Relaxed structures from a DFT study of these cases:
- the reaction Cu* + H(Me2amd)(g) → Cu vacancy holding 1 H + Cu(Me2amd)(g) (Me2amd = N,N'-dimethylacetamidinate) at a top Cu atom (originally bonded to 1 O) on bare Cu2O(111)
- the vacancy left by removing a top Cu atom (originally bonded to 1 O) and putting 1 H in its place on bare Cu2O(111)
- the etch reaction 1/2 Cu2O(s) + H(Me2amd)(g) → Cu(Me2amd)(g) + 0.5 H2O(g) (Me2amd = N,N'-dimethylacetamidinate) of bulk Cu2O (Pn-3m)

They can include metastable forms and reference structures, such as a clean host or a free molecule. Learned potentials proposed many of the starting structures, and made any amorphous part.

A slab (C4Cu64H10N2O32), relaxed in r2SCAN+rVV10 with the first 48 atoms held:
112
Lattice="11.9648 0 0 -5.9824 10.3618 0 0 0 27.5" pbc="T T F"
O 3.5 1.739 6
O 9.482 1.739 6
O 0.509 6.92 6
O 6.491 6.92 6
Cu -1.04 2.603 6.627
Cu 4.942 2.603 6.627
Cu -4.031 7.784 6.627
Cu 1.951 7.784 6.627
Cu 3.378 0.077 6.687
Cu 9.361 0.077 6.687
Cu 2.124 2.662 6.716
Cu 8.107 2.662 6.716
Cu 0.387 5.258 6.687
Cu 6.369 5.258 6.687
Cu -0.867 7.843 6.716
Cu 5.116 7.843 6.716
O 0.505 3.472 7.111
O 6.487 3.472 7.111
O -2.486 8.653 7.111
O 3.496 8.653 7.111
Cu -2.011 4.684 7.224
Cu 3.971 4.684 7.224
Cu -5.002 9.865 7.224
Cu 0.98 9.865 7.224
O -0.15 0.395 8.472
O 5.833 0.395 8.472
O -3.141 5.576 8.472
O 2.841 5.576 8.472
Cu 0.05 3.676 8.914
Cu 6.032 3.676 8.914
Cu -2.941 8.857 8.914
Cu 3.041 8.857 8.914
Cu 1.334 1.229 9.211
Cu 4.325 1.218 9.158
Cu 7.316 1.229 9.211
Cu 10.307 1.218 9.158
Cu -1.658 6.41 9.211
Cu 1.334 6.399 9.158
Cu 4.325 6.41 9.211
Cu 7.316 6.399 9.158
Cu 2.772 3.872 9.252
Cu 8.754 3.872 9.252
Cu -0.219 9.053 9.252
Cu 5.763 9.053 9.252
O 2.842 2.11 9.836
O 8.824 2.11 9.836
O -0.149 7.291 9.836
O 5.833 7.291 9.836
O 5.444 3.962 10.611
O -0.313 3.966 10.721
O 2.694 8.984 10.743
O -3.153 8.947 10.757
Cu 7.122 4.609 11.182
Cu -0.165 2.188 11.256
Cu 5.617 2.243 11.302
Cu 4.257 9.837 11.301
Cu 1.254 4.72 11.436
Cu -4.61 9.905 11.418
Cu -1.695 9.883 11.436
Cu -1.854 4.727 11.484
Cu -3.207 7.222 11.473
Cu 2.794 7.267 11.497
Cu 1.264 9.942 11.456
Cu 5.658 7.568 11.649
Cu 2.57 2.222 11.653
Cu 8.443 2.232 11.658
Cu -0.155 7.268 11.66
O -0.203 0.419 11.843
O 5.743 0.518 12.027
O 2.807 5.503 12.091
O 8.525 5.483 12.109
Cu 4.674 4.867 12.202
Cu 6.987 6.091 13.119
Cu 10.693 1.041 13.275
Cu 6.402 3.603 13.439
O 2.417 2.312 13.475
O 7.977 2.466 13.469
O -0.092 7.272 13.491
O 5.806 7.626 13.505
Cu -0.417 5.462 13.642
Cu 2.666 0.5 13.689
Cu 5.353 1.149 13.716
Cu 0.723 2.982 13.695
Cu -1.598 8.296 13.736
Cu 1.425 8.285 13.75
Cu 8.37 0.682 13.835
Cu 9.655 3.13 13.81
Cu -4.573 8.512 13.757
Cu 4.236 8.585 13.752
Cu 2.673 5.612 13.935
Cu 4.005 3.337 14.037
O -0.749 3.819 14.335
O -3.023 9.204 14.33
O 2.729 9.363 14.39
Cu 5.098 5.43 14.51
O 4.752 1.958 15.259
H 5.474 2.285 15.807
N 2.45 5.915 15.764
H 0.628 4.9 15.877
N 4.669 6.448 16.062
H 0.507 6.604 16.317
H 6.666 6.983 16.278
C 1.147 5.713 16.385
C 3.418 6.493 16.485
H 5.554 8.261 16.749
C 5.712 7.176 16.769
H 1.235 5.429 17.437
H 2.057 7.597 17.731
H 5.808 6.861 17.814
C 3.067 7.197 17.766
H 3.757 8.015 17.955
H 3.13 6.508 18.613

A slab (C4Cu64H10N2O32), relaxed in r2SCAN+rVV10 with the first 48 atoms held:
112
Lattice="11.9648 0 0 -5.9824 10.3618 0 0 0 27.5" pbc="T T F"
O 3.5 1.739 6
O 9.482 1.739 6
O 0.509 6.92 6
O 6.491 6.92 6
Cu -1.04 2.603 6.627
Cu 4.942 2.603 6.627
Cu -4.031 7.784 6.627
Cu 1.951 7.784 6.627
Cu 3.378 0.077 6.687
Cu 9.361 0.077 6.687
Cu 2.124 2.662 6.716
Cu 8.107 2.662 6.716
Cu 0.387 5.258 6.687
Cu 6.369 5.258 6.687
Cu -0.867 7.843 6.716
Cu 5.116 7.843 6.716
O 0.505 3.472 7.111
O 6.487 3.472 7.111
O -2.486 8.653 7.111
O 3.496 8.653 7.111
Cu -2.011 4.684 7.224
Cu 3.971 4.684 7.224
Cu -5.002 9.865 7.224
Cu 0.98 9.865 7.224
O -0.15 0.395 8.472
O 5.833 0.395 8.472
O -3.141 5.576 8.472
O 2.841 5.576 8.472
Cu 0.05 3.676 8.914
Cu 6.032 3.676 8.914
Cu -2.941 8.857 8.914
Cu 3.041 8.857 8.914
Cu 1.334 1.229 9.211
Cu 4.325 1.218 9.158
Cu 7.316 1.229 9.211
Cu 10.307 1.218 9.158
Cu -1.658 6.41 9.211
Cu 1.334 6.399 9.158
Cu 4.325 6.41 9.211
Cu 7.316 6.399 9.158
Cu 2.772 3.872 9.252
Cu 8.754 3.872 9.252
Cu -0.219 9.053 9.252
Cu 5.763 9.053 9.252
O 2.842 2.11 9.836
O 8.824 2.11 9.836
O -0.149 7.291 9.836
O 5.833 7.291 9.836
O 5.449 3.941 10.611
O -0.263 3.875 10.735
O 2.734 8.99 10.741
O -3.248 9.053 10.742
Cu 7.134 4.611 11.136
Cu 4.305 9.913 11.152
Cu 5.632 2.223 11.31
Cu -0.234 2.14 11.438
Cu -1.817 4.657 11.425
Cu 1.297 4.695 11.405
Cu -3.235 7.298 11.381
Cu -1.73 9.906 11.419
Cu 1.304 9.953 11.45
Cu 2.84 7.279 11.489
Cu -4.737 9.925 11.505
Cu 8.438 2.294 11.646
Cu 2.64 2.2 11.666
Cu -0.037 7.41 11.658
Cu 5.719 7.498 11.674
O 8.593 5.527 11.95
O 5.756 0.488 12.006
O 11.663 0.418 12.146
O 2.825 5.527 12.083
Cu 4.622 4.733 12.194
Cu 7.168 6.028 13.116
Cu 6.468 3.616 13.435
O 2.56 2.283 13.499
O 8.075 2.552 13.464
O 5.906 7.422 13.531
O 0.125 7.48 13.491
Cu 4.525 10.205 13.497
Cu 0.94 3.117 13.604
Cu 9.79 3.22 13.641
Cu -0.214 5.658 13.609
Cu 2.75 0.469 13.7
Cu 5.476 1.069 13.738
Cu -1.466 8.372 13.748
Cu -4.523 8.423 13.755
Cu 1.657 8.479 13.799
Cu 8.284 0.754 13.858
Cu 2.664 5.505 13.942
Cu 4.142 3.272 14.111
O -0.59 3.949 14.079
Cu 4.112 7.873 14.226
O -2.982 9.157 14.307
Cu 5.142 5.445 14.435
O 3.056 9.506 14.45
O 4.935 1.88 15.306
H 5.69 2.209 15.805
H 0.73 4.467 15.84
N 2.457 5.642 15.815
N 4.545 6.604 15.928
H 6.463 7.392 16.088
C 1.257 5.164 16.49
C 3.391 6.248 16.527
H 0.562 5.983 16.713
C 5.594 7.238 16.728
H 5.295 8.22 17.111
H 1.493 4.642 17.421
H 5.907 6.612 17.57
C 3.169 6.537 17.982
H 2.12 6.735 18.189
H 3.758 7.39 18.309
H 3.469 5.675 18.586

A slab (C4Cu64H10N2O32), relaxed in r2SCAN+rVV10 with the first 48 atoms held:
112
Lattice="11.9648 0 0 -5.9824 10.3618 0 0 0 27.5" pbc="T T F"
O 3.5 1.739 6
O 9.482 1.739 6
O 0.509 6.92 6
O 6.491 6.92 6
Cu -1.04 2.603 6.627
Cu 4.942 2.603 6.627
Cu -4.031 7.784 6.627
Cu 1.951 7.784 6.627
Cu 3.378 0.077 6.687
Cu 9.361 0.077 6.687
Cu 2.124 2.662 6.716
Cu 8.107 2.662 6.716
Cu 0.387 5.258 6.687
Cu 6.369 5.258 6.687
Cu -0.867 7.843 6.716
Cu 5.116 7.843 6.716
O 0.505 3.472 7.111
O 6.487 3.472 7.111
O -2.486 8.653 7.111
O 3.496 8.653 7.111
Cu -2.011 4.684 7.224
Cu 3.971 4.684 7.224
Cu -5.002 9.865 7.224
Cu 0.98 9.865 7.224
O -0.15 0.395 8.472
O 5.833 0.395 8.472
O -3.141 5.576 8.472
O 2.841 5.576 8.472
Cu 0.05 3.676 8.914
Cu 6.032 3.676 8.914
Cu -2.941 8.857 8.914
Cu 3.041 8.857 8.914
Cu 1.334 1.229 9.211
Cu 4.325 1.218 9.158
Cu 7.316 1.229 9.211
Cu 10.307 1.218 9.158
Cu -1.658 6.41 9.211
Cu 1.334 6.399 9.158
Cu 4.325 6.41 9.211
Cu 7.316 6.399 9.158
Cu 2.772 3.872 9.252
Cu 8.754 3.872 9.252
Cu -0.219 9.053 9.252
Cu 5.763 9.053 9.252
O 2.842 2.11 9.836
O 8.824 2.11 9.836
O -0.149 7.291 9.836
O 5.833 7.291 9.836
O -0.298 3.855 10.722
O 5.608 3.921 10.681
O -3.16 8.912 10.749
O 2.698 9.135 10.721
Cu -0.154 2.09 11.287
Cu 5.604 2.212 11.427
Cu 7.206 4.583 11.37
Cu 1.163 4.752 11.44
Cu -4.606 9.838 11.433
Cu 4.282 9.876 11.353
Cu -1.765 4.683 11.503
Cu 4.211 4.856 11.488
Cu -3.105 7.195 11.463
Cu 2.734 7.434 11.464
Cu -1.734 9.856 11.464
Cu 1.222 9.993 11.476
Cu 2.621 2.156 11.659
Cu 8.585 2.244 11.661
Cu -0.203 7.335 11.664
Cu 5.683 7.452 11.678
O -0.153 0.345 11.956
O 5.672 0.47 12.121
O 2.653 5.676 12.061
O 8.665 5.469 12.169
Cu 7.276 6.172 13.201
Cu 4.129 3.319 13.445
Cu 10.966 1.113 13.461
O 2.502 2.3 13.489
O 8.263 2.476 13.466
O -0.142 7.386 13.496
Cu 6.58 3.535 13.593
O 5.813 7.442 13.558
Cu -0.326 5.555 13.682
Cu 1.396 8.376 13.736
Cu 2.731 0.514 13.813
Cu 8.574 0.688 13.83
Cu 5.583 1.24 13.802
Cu 0.847 3.043 13.803
Cu -1.697 8.325 13.794
Cu 4.256 8.455 13.759
Cu 9.89 3.18 13.889
Cu 5.048 5.477 13.879
Cu 2.586 5.588 13.907
Cu -4.644 8.501 13.877
O 2.796 9.339 14.351
O -0.569 3.941 14.47
O -3.107 9.213 14.469
O 5.952 2.399 15.184
H 5.194 2.745 15.67
N 4.932 5.415 15.808
N 2.635 5.648 15.763
H 6.97 5.015 15.889
H 0.556 5.556 15.884
C 3.787 5.652 16.432
C 6.189 5.405 16.544
C 1.396 5.894 16.491
H 1.25 6.959 16.707
H 6.496 6.41 16.858
H 6.163 4.753 17.423
H 1.347 5.334 17.428
C 3.774 5.934 17.911
H 3.053 6.715 18.143
H 4.75 6.249 18.266
H 3.482 5.041 18.47
